First-principles data

Crystal & Symmetry & Theory & Result \\
\hline
Hf2AlB6 & P6/mmm & mBEEF & average DOS within approximately ±0.2 eV of the Fermi level 0.142 states/eV per atom \\
CaAg2In & Fm-3m & HSEsol & average DOS within approximately ±0.2 eV of the Fermi level 0.364 states/eV per atom; avg. Fermi velocity v_F 9.329 10⁵ m/s \\